Calculated properties

At the RPBE on r2SCAN geometries level, Sb_Ni substitutional defect in amorphous Ni<sub>50</sub>Ta<sub>50</sub> (averaged over sites) (remark: not checked against measurements; a learned potential made the glass; only 2 sites gave a value; sites were chosen for an easy hop of the host's atom) shows a binding energy to a neighboring Ni vacancy (positive = attractive) of 0.44 eV.